Computed values

When Sr<sub>3</sub>PoO<sub>6</sub> in P2<sub>1</sub>/c is calculated with DFT-r2SCAN, the mean Bader basin volume (Sr) is 17.0 Å³, the mean Bader basin volume (Po) is 11.6 Å³ and the mean Bader basin volume (O) is 15.8 Å³.